Calculated properties

At the hybrid DFT (HSE06) level, Ti on Hf's site in a stack of monoclinic HfO2(001) between Ti3AlC(001) electrodes (8.4 Å from the electrode's outer plane at interface 2, in the monoclinic HfO2, at a site bonded to 7 O, 7.5×10¹³ per cm²) (remark: one site in one model; includes a false magnetism of the electrode; far spins add noise; a hybrid's energy for a metal is a doubtful reference; not checked against measurements) shows a ΔHf at the metal electrode's Fermi level, hcp Ti and hcp Hf references of 0.66 eV.

At the HSE06 on r²SCAN geometries level, P-site-doped GaP (F-43m) with 7.7×10²⁰ Te atoms per cm³ (3.12% of that sublattice) (periodic array of neutral dopants, at the undoped r2SCAN lattice, no spin-orbit coupling) (remark: not checked against measurements; the sampled k-points may miss some valleys) shows an εF − εc for the undoped host with a jellium background at matched electron concentration of 0.232 eV.

At the LC-ωPBE-D3(BJ)/SMD//B3LYP-D4 with no outer waters and a literature proton hydration energy level, the deprotonation of [Au(C2H4NO2)(H2O)] to [Au(C2H4NO2)(OH)]⁻ and H⁺ in aqueous solution (ligand, in any protonation state: glycinate) (remark: the same calculation in ωB97M-V/SMD missed its lab check; the method's mean absolute error on like measurements is 4.1 log units) shows an acid dissociation exponent at 25 °C of 7.1.

According to rev-vdW-DF2//r²SCAN+rVV10, the reaction O(surface) + F2(g) → 2 F(surface) + 1/2 O2(g) on initially clean monoclinic WO3(001) with 3.7 O per nm² each replaced by 2 F (1.08 nm² cell) (remark: not checked against measurements; a rebuilt layer, which a real surface needn't reach) has an average ΔE of reaction over the coverage range from zero to the present coverage of -3.75 eV.

At the CCSD(T)//ωB97X-D3(BJ) level, the gas-phase abstraction pathway from B(CH3)3 + O to B(CH2)(CH3)2 + OH (remark: the same calculation in ωB97M-V missed its lab check on activation energies) shows a ΔH‡(298 K) relative to separated reactants on the triplet surface of 25.1 kJ mol⁻¹.

According to TASK on r²SCAN+rVV10 geometries, 2H-phase MoTe2 (P63/mmc) with 2.08% Sb-for-Te substitution (dopant concentration 5.4×10²⁰ cm⁻³) (bulk layered crystal, periodic array of neutral dopants, at the undoped r2SCAN+rVV10 lattice, no spin-orbit coupling) (remark: the same calculation in HSE06 missed its lab check) has a calculated ΔEg on doping (host-like band edges) of -0.057 eV.

At the r²SCAN with HSE06 band edges level, iron on the zirconium site in t-zirconia (remark: a further charge may be stable; a charge may not be stable; this method missed its lab check) shows a q_min (lowest stable charge state) of -4 e.

At the LAK on r²SCAN geometries level, an O atom (bonded to 4 Zn; 3.46 Å from the defect) at interstitial H (charge -1; as a hydroxyl; nearest metals Zn at 2.5 Å, Zn at 2.6 Å, Zn at 2.6 Å, In at 2.7 Å and In at 2.7 Å) in amorphous ternary oxide containing indium and zinc in a mole ratio of 1 to 2 (remark: such values missed their lab check; a learned potential made the glass; it may ionize in a larger cell; metals trap two of the electrons, and in HSE06 such forms are almost never as stable as charge +1; includes a lasting rearrangement of the glass) shows a ¹⁷O C_Q of 2.98 MHz.

At the harmonic transition-state theory on RPBE//rev-vdW-DF2 level, the reaction Al(Me-amd)* → Al* + Me-amd* on Al/Cu-terminated η2-CuAl(001) (axes b < c < a) (Me-amd: N,N'-dimethylacetamidinate) (remark: the barrier may be far too high, as the path may not begin at the reactant's lowest pose; DFT didn't follow the whole path) shows a log10 of the forward rate constant in s⁻¹ at 200 °C of 10.6, a log10 of the forward rate constant in s⁻¹ at 300 °C of 11.2, a log10 of the forward rate constant in s⁻¹ at 400 °C of 11.6 and a log10 of the site-normalized backward rate constant in s⁻¹ at unit coverages, 300 °C of 2.9.

According to r²SCAN on r²SCAN+rVV10 geometries, a surface As atom (bonded to 2 Ga and As; 0.2 Å below the adsorbate-free surface's top heavy atom) beside reacted SiMe3(NMe2) (turned into C5H16NSi (with H from the slab, with no bond to the surface)) on GaAs(100)-(2×2), ending in As dimers with one H each (coverage 0.78 per nm²) (remark: other products may be lower) has a Bader atomic charge q(As) in the electronic ground state of -0.58 e and a Bader charge of As with the core hole (hole charge included) of -0.65 e.

According to PBEsol ΔSCF on r²SCAN+rVV10 geometries, an O atom (bonded to C, and to 3 Ta of the surface) of intact adsorbed HCOOH on Ta(110) (clean surface) (coverage 0.81 per nm²) has a BE(O 1s) relative to the Fermi edge with single-line experimental calibration of 532.38 eV.

At the DD-PBE0 on HSE06 geometries level, Zn on Ga's site next to a vacancy of Ga in wurtzite GaN (P63mc) (charge -1, spin 3/2, about C1 symmetry, nucleus: Ga with 4 N at 1.90 to 1.97 Å, 1.9 Å from the atom with the most spin) shows an e²qQ/h for ⁶⁹Ga of 14.0 MHz and an integrated spin magnetization in the atom's Voronoi volume of -0.003 electrons.

According to TASK on r²SCAN+rVV10 geometries, γ-InSe in space group R3m with Zn on 6.25% of its In sites, N(Zn) = 1.1×10²¹ cm⁻³ (bulk layered crystal, periodic array of neutral dopants, site beside 3 Se and 1 In (in its layer's lower half, along z), at the undoped r2SCAN+rVV10 lattice, site symmetry 3m, no spin-orbit coupling) (remark: not checked against measurements; another form is close in energy, and other methods may prefer it) has a total moment μ_tot per dopant of 0.27 μ_B, an on-site magnetic moment of zinc of 0.01 μ_B and a spin moment on the atoms adjacent to Zn of 0.08 μ_B.

According to DFT-PBEsol, P at the coincidence-site interface joining Cu(001) to TiN(001) (one solute atom per 0.83 nm², matched at 13:9 surface cells, rotated by 33.7°, TiN strained by 1.5% and 1.5%) (remark: the same calculation in r2SCAN missed its lab check; an idealized interface, with no sites tried inside the TiN) has a Rice-Wang change in work of separation per solute atom, solute on the Cu fracture surface (negative if embrittling) of -0.85 eV.

According to G0W0@ωB97X-D3(BJ)//ωB97X-D3(BJ), gaseous BCl2(iPr-amd) (name: dichloro(N,N'-diisopropylacetamidinato)borane) has an ionization energy of occupied level 1, counted from the highest, degenerate levels grouped of 8.6 eV, an ionization energy of occupied level 2, counted from the highest, degenerate levels grouped of 10.2 eV, an ionization energy of occupied level 3, counted from the highest, degenerate levels grouped of 10.5 eV, an ionization energy of occupied level 4, counted from the highest, degenerate levels grouped of 10.7 eV, an ionization energy of occupied level 5, counted from the highest, degenerate levels grouped of 10.8 eV and an ionization energy of occupied level 6, counted from the highest, degenerate levels grouped of 11.5 eV.

At the LAK on r²SCAN geometries level, crystalline silicon (Fd-3m) with 7.7×10²⁰ cm⁻³ of manganese impurities occupying 1.56% of the lattice sites (periodic array of neutral dopants, at the undoped r2SCAN lattice, site symmetry -43m, no spin-orbit coupling) (remark: not checked against measurements; the valence band edge is ill-defined) shows a ΔE on doping, lowest split VBM level (majority spin) of -0.298 eV, a spectral weight (SW) of the lowest-energy majority-spin level arising from VBM splitting of 62 %, a change in energy with doping of the next-to-lowest level split from the top of the valence band, for majority spin of 0.812 eV and a spectral weight of the 2nd-lowest sublevel of the split VB edge for majority spin of 35 %.